| crystal | symmetry | system | method | remark | result |
|---|---|---|---|---|---|
| rhombohedral RbNCO | No. 160 | - | PBE0 | - | calculated smallest direct gap 6.615 eV |
| tetragonal titanium vanadium silicide TiVSi | No. 129 | uniaxial [100] strain of +1% | r²SCAN | - | unit cell dimension c 6.942 angstrom; theoretical density 4.894 g/cm³; ⟨d_NN⟩ 2.534 angstrom; min. V–1NN distance 2.491 angstrom; longest V–neighbour distance in the first coordination sphere 2.537 angstrom; average Poisson strain -0.541 % |
| monoclinic Mg2NaKGe4O10F2 | No. 12 | - | SevenNet-l3i5 (machine-learned potential) | without LO-TO splitting | highest Γ-point phonon frequency 846 1/cm |
| monoclinic tungsten molybdenum nitride WMoN | No. 10 | - | HSE | doubtful: it includes the strain energy of another functional's geometry | formation enthalpy -0.14 eV/atom |